{"formula": "non-crystalline In–Ga–Zn oxide with [In]:[Ga]:[Zn] = 10:1:1", "case": "In atom (with a share of the trapped electrons; neighbours O at 2.16, 2.19, 2.22, 2.25 and 2.43 Å; nearest metal In at 3.01 Å; 2.09 Å from the defect) at an O vacancy (charge 0; the missing O was bonded to 3 In; nearest metals In at 1.4 Å, In at 2.1 Å, In at 2.2 Å, In at 3.2 Å and In at 3.6 Å)", "xc": "r2SCAN ΔSCF", "remark": "not checked against measurements; a learned potential made the glass", "In 3d chemical shift in binding energy, referenced to the average of all In sites in the defect-free film [eV]": -0.07}
{"formula": "gas-phase ion-pair formation e⁻ + MoCp2Cl2 → MoCpCl2⁺ + Cp⁻ + e⁻", "xc": "B2GP-PLYP-D3(BJ)//ωB97X-D3(BJ)", "remark": "not checked against measurements", "thermodynamic threshold (T = 0 K) [eV]": 8.40}
{"formula": "aqueous reaction in which H2O2 combined with NH3 oxidizes the silicon–silicon bond of Si(SiH3)(OH)2-SiH3 (a molecular model of silicon)", "case": "3 extra explicit H2O, preassociated etchant at 1 mol/L, multistep oxidation", "xc": "ωB97M-V/SMD//B3LYP-D4", "remark": "this method missed its lab check", "electronic energy of the entrance-channel complex relative to the separated-reactant asymptote [kJ/mol]": -49.2, "electronic energy of the first saddle point (Si–O bond formation) measured from the separated reactants [kJ/mol]": -23.1, "electronic energy ΔE of the addition intermediate referenced to the free reactants [kJ/mol]": -45.5, "electronic energy of the second transition state relative to the separated reactants (Si-O forms, Si-Si breaks, O-O breaks and H transfer) [kJ/mol]": -23.5, "relative electronic energy of the product complex (separated reactants set to zero) [kJ/mol]": -600.7}
{"formula": "melt-quenched amorphous InGaZnO4 (quench rate 270 K/ps)", "case": "O atom (bonded to 1 In and 3 Zn; 2.85 Å from the defect) at interstitial H (charge +1; as a hydroxyl; nearest metals Ga at 2.4 Å, Zn at 2.4 Å, Zn at 2.6 Å, Zn at 2.9 Å and Zn at 3.2 Å)", "xc": "r2SCAN", "remark": "such values missed their lab check; a learned potential made the glass", "¹⁷O quadrupole coupling constant (C_Q) [MHz]": 1.13, "quadrupolar asymmetry parameter η_Q": 0.44}
{"formula": "homolytic cleavage of the W–H bond in gaseous WH", "xc": "PBE0-D3(BJ)//ωB97X-D3(BJ)", "remark": "not checked against measurements; a ground state's spin is unsure", "bond strength (BDE, 0 K) [eV]": 2.75}
{"formula": "one excess H2O in molecular or dissociated (2 OH) form in a-InGaZnO (In/Ga/Zn = 1/1/4)", "case": "mean over sites beside voids, Fermi level at the conduction band minimum, against water vapour", "xc": "HISS", "remark": "a learned potential made the glass; not checked against measurements, and a related check on crystals missed; without dispersion", "formation energy (charge 0, as two hydroxyls) [eV]": -1.27, "formation energy (charge 0, as a whole molecule) [eV]": -0.48}
{"formula": "NEt3 adsorbed on bare Cu(111)", "case": "non-dissociative adsorption, θ = 1.14 nm⁻²", "xc": "r2SCAN+rVV10", "remark": "this method missed its lab check", "binding energy to the surface (negative if bound) [eV]": -1.00}
{"formula": "fluorinated monoclinic HfO2(-111), with 18.3 F per nm²", "case": "surface Hf atom (bonded to 4 O and 4 F; 2.7 Å below the adsorbate-free surface's top heavy atom; one of 3 alike) beside intact adsorbed aniline, coverage 0.76 per nm²", "xc": "HSE06 ΔSCF on r2SCAN+rVV10 geometries", "remark": "its lab check passed, but had no case like this; the surface is metastable, as it has a lower form; its calibration, in a metal, may not carry over; a bond of the surface opens; less sure for a transition metal in a compound", "binding energy E_b of the hafnium 4f7/2 level with respect to the vacuum level of the surface without adsorbates (calibrated to one measured line) [eV]": 24.79}
{"formula": "bare Si(100), with buckled dimers (p(2×2))", "case": "Cr atom (bonded to 6 C) of intact adsorbed Cr(CO)6, coverage 0.85 per nm²", "xc": "PBEsol ΔSCF on r2SCAN+rVV10 geometries", "remark": "not checked against measurements; less sure, as electrons probably drifted into a level that the hole pulls down; less sure for a transition metal in a compound", "E_B(Cr 2p3/2) − E_B(Cr 2p3/2 of Cr bonded to 6 C in gas-phase Cr(CO)6) [eV]": -1.64}
{"formula": "YCo2Si2", "sg": "I4/mmm, No. 139", "case": "cell and coordinates from the r²SCAN meta-GGA", "xc": "LAK", "ρ₀λ product along a (constant mean free path approximation) [×10⁻¹⁶ Ω m²]": 21.0, "ρλ along the c axis at constant λ [×10⁻¹⁶ Ω m²]": 10.8, "resistivity × mean free path (constant MFP, based on direction-averaged conductivity) [×10⁻¹⁶ Ω m²]": 16.0}
{"formula": "amorphous Al2O3 with 7.2 F per nm²", "case": "reaction Al* + F* + HCOOH(g) → Al(HCOO)* + HF(g) at a top Al atom (originally bonded to 2 O and 2 F), 1.11 nm² cell", "xc": "HSE06-D3(BJ)//r2SCAN+rVV10", "remark": "not checked against measurements; one patch of a glass that a learned potential made; the surface is metastable, as it has a lower form", "reaction energy of ligand uptake [eV]": -0.33}
{"formula": "bare TiN(100)", "case": "bis(cyclopentadienyl)ruthenium adsorbed on a full inhibitor layer of aniline (bound by aniline → C6H6N* + ½ H2; 4.5 per nm²), 1.78 nm² cell, gas at 10 Pa", "xc": "transition-state theory on optB88-vdW//r2SCAN+rVV10", "remark": "not checked against measurements; its electronic state is in doubt; with estimated vibrations", "log₁₀ of the equilibrium fractional surface coverage of the undissociated molecule at 250 °C, reactions excluded": -6.8}